Simulation summary

Al2HfMoO8 (space group Cm) was studied in r2SCAN meta-GGA, where its avg. distance from Al to its 5 NNs equals 1.899 Å.